Calculated properties

When orthorhombic HgTl2Br4 (Pbam, no. 55) is calculated with r2SCAN+rVV10, the atomic volume is 32.9 Å³/atom.

When tetragonal IrYP (I4_1md, no. 109) is calculated with DFT-r2SCAN, the atomic volume is 18.6 Å³/atom.

When tetragonal GaCsO2 (I-42d, no. 122) is calculated with DFT-r2SCAN, the atomic volume is 17.8 Å³/atom.

When tetragonal ordered Na1.25Li0.75O (P-42m, no. 111) is calculated with vdW-DF3-opt2, the atomic volume is 11.1 Å³/atom.